Calculated properties

La3Mg4Zn4 (space group Immm, orthorhombic) by r2SCAN meta-GGA => formation enthalpy -0.24 eV per atom